Calculated properties

Bis(diethylamino)silane adsorbed on a full inhibitor layer of (dimethylamino)trimethylsilane (bound by SiMe3(NMe2) → SiC5H14N* + ½ H2; 1.9 per nm²) on clean (0001) facet of Ru (supercell area of 1.57 nm²) was studied in rev-vdW-DF2//r2SCAN+rVV10 (remark: not checked against measurements; it binds more strongly between the inhibitors), where its adsorption energy of the intact molecule, negative when bound equals -0.47 eV.
Within HSE06-D3(BJ)//r2SCAN+rVV10, (cyclopentadienyl)trimethoxohafnium adsorbed on amorphous Si3N4 with 4.3 NH2 and 4.3 NH per nm² (1.16 nm² cell) (remark: not checked against measurements; one patch of a glass that a learned potential made; the slab has a lower form) is found to have an adsorption energy of the intact molecule, negative when bound of -1.36 eV.
Within rev-vdW-DF2//r2SCAN+rVV10, HfCl4 adsorbed on a full inhibitor layer of butanethiol (bound by BuSH → C4H9S* + H*; 0.7 per nm²) on dried non-crystalline SiO₂ featuring exposed, strained Si sites and free OH groups at an areal density of 1.4 nm⁻² (supercell area of 1.45 nm²) (remark: not checked against measurements; one patch of a glass that a learned potential made; the slab has a lower form) is found to have an adsorption energy of the intact molecule, negative when bound of -0.80 eV.
Within ωB97M-V//r2SCAN+rVV10, HfCl4 adsorbed on amorphous HfO₂ with 6.7 OH per 100 Å² of surface (supercell area of 1.19 nm²) (remark: not checked against measurements; one patch of a glass that a learned potential made) is found to have an adsorption energy of the intact molecule, negative when bound of -3.01 eV.
Tetrakis(dimethylamido)hafnium adsorbed on a full inhibitor layer of HCOOH (bound by HCOOH → CHO2* + ½ H2; 7.4 per nm²) on clean (110) facet of W (supercell area of 1.48 nm²) was studied in optB88-vdW//r2SCAN+rVV10 (remark: not checked against measurements), where its adsorption energy of the intact molecule, negative when bound equals -1.29 eV.
Within r2SCAN+rVV10, MoF6 adsorbed on a full inhibitor layer of ethanol (bound by EtOH + OH* → C2H5O* + H2O; 5.4 per nm²) on amorphous Al₂O₃ with 7.2 OH per 100 Å² of surface (supercell area of 1.11 nm²) (remark: not checked against measurements; one patch of a glass that a learned potential made; the adsorbed precursor has a lower state, perhaps behind a barrier; the slab has a lower form) is found to have an adsorption energy of the intact molecule, negative when bound of -0.75 eV.
Within optB88-vdW//r2SCAN+rVV10, MoCl5 adsorbed on a full inhibitor layer of acetic acid (bound by AcOH + OH* → C2H3O2* + H2O; 3.9 per nm²) on amorphous Ta₂O₅ with 4.7 OH per 100 Å² of surface (supercell area of 1.27 nm²) (remark: not checked against measurements; one patch of a glass that a learned potential made; the slab has a lower form) is found to have an adsorption energy of the intact molecule, negative when bound of -1.51 eV.
Within optB88-vdW//r2SCAN+rVV10, MoF6 adsorbed on a full inhibitor layer of ethanol (bound by EtOH → C2H5O* + ½ H2; 6.7 per nm²), less one molecule per cell, on TiN (100), bare (supercell area of 1.78 nm²) (remark: not checked against measurements) is found to have an adsorption energy of the intact molecule, negative when bound of -3.74 eV.
PCl3 adsorbed on H-terminated Ge(100)-(2×1), one H per surface dimer atom (supercell area of 1.28 nm²) was studied in HSE06-D3(BJ)//r2SCAN+rVV10 (remark: not checked against measurements), where its adsorption energy of the intact molecule, negative when bound equals -0.47 eV.
Mo(CO)6 adsorbed on a full inhibitor layer of CF3COOH (bound by CF3COOH → C2OF3* + O* + ½ H2; 3.9 per nm²), less one molecule per cell, on bare Mo(110) (1.54 nm² cell) was studied in rev-vdW-DF2//r2SCAN+rVV10 (remark: not checked against measurements), where its adsorption energy of the intact molecule, negative when bound equals -0.58 eV.
Within HSE06-D3(BJ)//r2SCAN+rVV10, tricarbonyl(cycloheptatriene)molybdenum adsorbed on amorphous TiO₂ with 4.1 OH per 100 Å² of surface (supercell area of 1.46 nm²) (remark: not checked against measurements; one patch of a glass that a learned potential made) is found to have an adsorption energy of the intact molecule, negative when bound of -1.25 eV.
Within optB88-vdW//r2SCAN+rVV10, acetic acid adsorbed on bare Pt(111) (1.07 nm² cell) (remark: not checked against measurements; its electronic state is in doubt) is found to have an adsorption energy of the intact molecule, negative when bound of -0.69 eV.
Within optB88-vdW//r2SCAN+rVV10, tetrakis(dimethylamido)hafnium adsorbed on a full inhibitor layer of pivalic acid (bound by tBuCOOH → C5H9O2* + ½ H2; 3.4 per nm²), less one molecule per cell, on clean (111) facet of Cu (supercell area of 1.48 nm²) (remark: not checked against measurements; the inhibitors move aside, over an unknown barrier) is found to have an adsorption energy of the intact molecule, negative when bound of -1.32 eV.